DFT results

[LDA] InAl2B2As5 in Cm, no. 8: energy of mixing from Al3B2As5 and In3B2As5 in the Imm2 structure = 5.713 meV/atom